* N₂ molecule at an interstitial site in amorphous InGaZnO with an In:Ga:Zn ratio of 4:2:3: DD-PBE0 (remark: a learned potential made the glass; not checked against measurements; a lower hop is often missed; one hop doesn't show how mobile it is) standard deviation over sites beside voids of the lowest single-hop barrier (charge 0, N2 moves to another place) 0.68 eV
* (110)-oriented tungsten with 1.2 × 10¹⁴ hydrogen atoms/cm² added to its bare surface, recoil ejection of WH from the surface, outward-normal kick to the whole WH group incl. shared ligands, 10 W-W and 2 H-W bonds to the surface, W 1.10 Å below the highest atom, 0.85 nm² cell, 0 K, single trajectory at 10.74 eV recoil: r2SCAN molecular dynamics gain in potential energy (at 177.79 fs) 9.56 eV, gain in potential energy (at 239.74 fs) 9.78 eV, gain in potential energy (at 317.54 fs) 10.06 eV
* CH3 adsorbed on Si-terminated PtSi(011) (axes b < a < c) precovered with 17.7 Pt per nm², 1.58 nm² cell: optB88-vdW//rev-vdW-DF2 (remark: the same calculation in rev-vdW-DF2 missed its lab check on clean surfaces) adsorption energy (negative if bound) -2.18 eV, change in adsorption energy from the clean surface (positive if weaker) 0.82 eV
* monoclinic HfO₂, space group P21/c, with Si on 3.12% and Ce on 3.12% of cation sites, unstressed, disorder represented by a single Hf₃₀SiCeO₆₄ quasirandom cell: r2SCAN+rVV10 effective coordination number of O 3.3, mean bond length of O 2.107 Å